First-principles data

1. ordered AuCd0.75Zn0.25 [Im-3m]: r2SCAN meta-GGA shear modulus 18 GPa, Young's modulus 51 GPa
2. NF3 [R3m]: HSE06 hybrid DFT calculated band gap 9.06 eV